Calculated properties

## wurtzite GaN with 33.3% La on the cation sublattice, (0001) film, +2% biaxial strain, one Ga32La16N48 SQS, single-domain
GGA-PBEsol results
remark: not checked against measurements
stiffness coefficient C11: 161 GPa
stiffness coefficient C12: 91 GPa
stiffness coefficient C13: 87 GPa
stiffness coefficient C33: 150 GPa
stiffness coefficient C44: 39 GPa

## wurtzite AlN with 8.33% La on the cation sublattice, (0001) film, +3% biaxial strain, one Al44La4N48 SQS, single-domain
r²SCAN results
remark: not checked against measurements
stiffness coefficient C11: 291 GPa
stiffness coefficient C12: 96 GPa
stiffness coefficient C13: 101 GPa
stiffness coefficient C33: 269 GPa
stiffness coefficient C44: 108 GPa

## wurtzite GaN with Yb on 33.3% of the cation sites, stress-free, one quasi-random Ga32Yb16N48 cell, single domain
GGA-PBEsol results
remark: not checked against measurements
stiffness coefficient C11: 242 GPa
stiffness coefficient C12: 128 GPa
stiffness coefficient C13: 116 GPa
stiffness coefficient C33: 208 GPa
stiffness coefficient C44: 65 GPa

## polar orthorhombic (Pca21) HfO2 with In on 3.12% of the cation sites and Nb on 3.12% of the cation sites, stress-free, one quasi-random Hf30InNbO64 cell, single domain, axis 1 the long one and 3 along the polarization as counted from fluorite
DFT-LDA results
remark: not checked against measurements
stiffness coefficient C11: 421 GPa
stiffness coefficient C22: 413 GPa
stiffness coefficient C33: 398 GPa
stiffness coefficient C23: 140 GPa
stiffness coefficient C13: 132 GPa
stiffness coefficient C12: 170 GPa

## HfO2 (polar orthorhombic, No. 29) doped with Al on 12.5% of cation sites and F on 6.25% of anion sites, zero external stress, one Hf28Al4O60F4 SQS supercell, one domain, index 1 for the long axis and 3 for the polar axis, pointing along P relative to fluorite
GGA-PBEsol results
remark: not checked against measurements; a more distorted form of the stress-free polar phase is lower
stiffness coefficient C11: 278 GPa
stiffness coefficient C22: 351 GPa
stiffness coefficient C33: 371 GPa
stiffness coefficient C23: 121 GPa
stiffness coefficient C13: 75 GPa
stiffness coefficient C12: 102 GPa

## hexagonal wurtzite GaN containing scandium on 33.3% of cation sites, arranged as whole columns along [0001], fully relaxed Ga32Sc16N48 supercell, single-domain
DFT-LDA results
remark: not checked against measurements
stiffness coefficient C11: 291 GPa
stiffness coefficient C12: 147 GPa
stiffness coefficient C13: 128 GPa
stiffness coefficient C33: 252 GPa
stiffness coefficient C44: 75 GPa

## Y,Ta-codoped polar orthorhombic ZrO2 (Pca2₁) with 3.12% Y and 3.12% Ta on the cation sites, zero external stress, one Zr30YTaO64 SQS supercell, one domain, index 1 for the long axis and 3 for the polar axis, pointing along P relative to fluorite
r²SCAN+rVV10 results
remark: not checked against measurements
stiffness coefficient C11: 369 GPa
stiffness coefficient C22: 385 GPa
stiffness coefficient C33: 370 GPa
stiffness coefficient C23: 125 GPa
stiffness coefficient C13: 108 GPa
stiffness coefficient C12: 144 GPa

## wurtzite GaN alloyed with Zn and Si at 16.7% and 16.7% of the cation sites, respectively, (0001) film, 0% biaxial strain, one Ga32Zn8Si8N48 SQS, single-domain
r²SCAN results
remark: not checked against measurements
stiffness coefficient C11: 353 GPa
stiffness coefficient C12: 131 GPa
stiffness coefficient C13: 98 GPa
stiffness coefficient C33: 389 GPa
stiffness coefficient C44: 96 GPa

## polar Pca2₁ ZrO2 containing Be on 6.25% of cation sites together with compensating O-site vacancies on 3.12% of O sites, zero external stress, one Zr30Be2O62 SQS supercell, one domain, index 1 for the long axis and 3 for the polar axis, pointing along P relative to fluorite
DFT-LDA results
remark: not checked against measurements
stiffness coefficient C11: 359 GPa
stiffness coefficient C22: 352 GPa
stiffness coefficient C33: 349 GPa
stiffness coefficient C23: 123 GPa
stiffness coefficient C13: 115 GPa
stiffness coefficient C12: 144 GPa

## polar Pca2₁ ZrO2 containing Mg on 3.12% of cation sites together with compensating O-site vacancies on 1.56% of O sites, (111) film, +2% biaxial strain, Zr31MgO63 SQS cell, single domain, axis 1 = long axis, axis 3 ∥ P (fluorite reference)
r²SCAN+rVV10 results
remark: not checked against measurements
stiffness coefficient C11: 272 GPa
stiffness coefficient C22: 360 GPa
stiffness coefficient C33: 367 GPa
stiffness coefficient C23: 112 GPa
stiffness coefficient C13: 74 GPa
stiffness coefficient C12: 97 GPa

## titanium-doped wurtzite Al0.67Sc0.33N (12.5% of the cation sites) with 4.17% compensating cation vacancies, no applied stress, one SQS realization with cell contents Al24Sc16Ti6N48, uniformly poled (one domain)
r²SCAN results
remark: not checked against measurements
stiffness coefficient C11: 275 GPa
stiffness coefficient C12: 152 GPa
stiffness coefficient C13: 130 GPa
stiffness coefficient C33: 148 GPa
stiffness coefficient C44: 110 GPa

## polar Pca2₁ phase of ZrO2 with 12.5 cat.% La and compensating vacancies on 3.12% of O sites, the La filling adjacent cation planes perpendicular to b in turn, fully relaxed Zr28La4O62 supercell, single-domain, x_1 along the long axis and x_3 along P, with P referenced to fluorite
GGA-PBEsol results
remark: not checked against measurements; linear only in small strains
stiffness coefficient C11: 294 GPa
stiffness coefficient C22: 336 GPa
stiffness coefficient C33: 340 GPa
stiffness coefficient C23: 125 GPa
stiffness coefficient C13: 105 GPa
stiffness coefficient C12: 127 GPa